Calculated properties

heterostructure of SiO2 on 4H-SiC with (11-20) substrate orientation, C atom (bonded to 3 C at 1.51 to 1.53 Å; 0.5 Å from the defect's centre; 3.4 Å into the 4H-SiC from the interface) at a Si vacancy (charge +2; 3.8 Å into the 4H-SiC from the interface) in a stack by HSE06 (remark: one small model of the interface; atoms move off their sites) -> intrinsic-atomic-orbital (IAO) charge of C (ground state) 0.17 e